Within r²SCAN, MnCoFe2Al8 (P4/mmm) (1 + 1 superlattice) is found to have a theoretical band gap of 0.0 eV.

Within mBEEF, CdI2-type palladium ditelluride is found to have a theoretical band gap of 0.0 eV. Experiment gives PdTe2 (P-3m1) a band gap of 0 eV (C6, a metal, no gap).